| Formula | Case | Functional | Length of the new Ge-Cl bond in the product [Å] | Length of the new Ge-H bond in the product [Å] |
|---|---|---|---|---|
| Ge(100)-(2×1), with one H on each dimer atom | etch step (*Ge)2GeF2 + HCl(g) → (*Ge)GeClF2 + *GeH (HCl breaking the Ge-Ge back bond; once the site has reacted with 1 HF), 1.28 nm² cell | r2SCAN+rVV10 | 2.15 | 1.55 |